Simulation summary

Within r2SCAN+rVV10+SOC, K₂CaCdSb₂ (P4̄m2) (under uniaxial strain of -1.2% in the [100] direction) is found to have an E(ε) − E(0) of 0.695 meV atom⁻¹ and a uniaxial stress (+ tensile, − compressive) of -0.548 GPa. Within DFT-PBEsol, InAl₃P₂Sb₂ (Cm) (biaxially strained by -2% in the (001) plane) is found to have an E(ε) − E(0) of 7.114 meV atom⁻¹ and a mean in-plane normal stress in the tension-positive convention of -2.266 GPa. Within r2SCAN+rVV10, La₃Tl₃S₃TeSe₂ (Cm) (under +5.4% shear between [100] and [010]) is found to have an E(ε) − E(0) of 6.901 meV atom⁻¹ and a shearing stress (τ) of 1.311 GPa. Within r2SCAN+D3(BJ)-ATM+SOC, Cu₂InGaTe₄ (I4̄2m) (biaxially strained by +0.5% in the (001) plane) is found to have an E(ε) − E(0) of 0.301 meV atom⁻¹ and a mean in-plane normal stress in the tension-positive convention of 0.334 GPa. Sc9Hf2Zr (Immm) (-2.25% uniaxial strain along [010]) was studied in SevenNet-0 (machine-learned potential), where its E(ε) − E(0) equals 1.725 meV atom⁻¹ and its uniaxial stress (+ tensile, − compressive) equals -0.907 GPa. LaPtI (P3̄m1) (biaxially strained by +0.75% in the (0001) plane) was studied in r2SCAN+D3(BJ), where its E(ε) − E(0) equals 0.771 meV atom⁻¹ and its mean in-plane normal stress in the tension-positive convention equals 0.509 GPa. Within MS0, RbBe₂F₅ (C2) (under +6.75% shear between [001] and [010]) is found to have an E(ε) − E(0) of 3.181 meV atom⁻¹ and a shearing stress (τ) of 1.046 GPa. Within MS1, RbK₂H₂F (I4/mmm) (+1.5% (001) biaxial strain, out-of-plane dimension fixed) is found to have an E(ε) − E(0) of 1.098 meV atom⁻¹ and a mean in-plane normal stress in the tension-positive convention of 0.642 GPa.